First-principles data

Compound, System, Functional, Remark, Result
a-SiO2 slab with 4.1 surface OH per nm², "Mo(CO)6 adsorbed on a full inhibitor layer of trimethoxy(phenyl)silane (bound by SiPh(OMe)3 + H* → SiC8H11O2* + CH4O; 2.1 per nm²), less one molecule per cell,, simulation cell cross-section 1.45 nm²", ωB97M-V//r²SCAN+rVV10, not checked against measurements; one patch of a glass that a learned potential made; the reference layer relaxed to a lower form; the slab has a lower form, "energy of molecular adsorption, with negative values meaning bound -0.76 eV"
Nb2AlC MAX phase, -, DFT-PBEsol, not checked against measurements, "G/A (ballistic) across (0001) 0.286 ×10¹⁵ S/m²; G/A (ballistic) across (10-10) 0.665 ×10¹⁵ S/m²; G/A (ballistic) across (11-20) 0.668 ×10¹⁵ S/m²; G/A (ballistic) across (10-11) 0.657 ×10¹⁵ S/m²; ballistic conductance per area, mean over all planes 0.567 ×10¹⁵ S/m²"
bare a-InGaZnO4, "surface Zn atom (bonded to H and 3 O; 1.4 Å below the adsorbate-free surface's top heavy atom) beside reacted SiH3(NiPr2) (split into C6H16NSi (on Ga and O) and H (on Zn)), adsorbate coverage of 0.86 per nm²", HSE06 ΔSCF on r²SCAN+rVV10 geometries, "its lab check passed, but had no case like this; one small patch, and a learned potential made the glass; other products may be lower", Zn 2p3/2 binding energy shift relative to the substrate peak -0.32 eV
amorphous InGaO_x (In/Ga = 1/1), "O atom (bonded to 3 In and 1 Ga; to 2 In and 1 Ga without the defect; 3.32 Å from the defect) at interstitial H (charge +1; as a hydroxyl; nearest metals In at 2.7 Å, In at 2.7 Å, Ga at 2.8 Å, In at 2.8 Å and In at 2.9 Å)", LAK on r²SCAN geometries, such values missed their lab check; a learned potential made the glass; includes a lasting rearrangement of the glass, ¹⁷O quadrupole coupling C_Q (eQV_zz/h) -1.87 MHz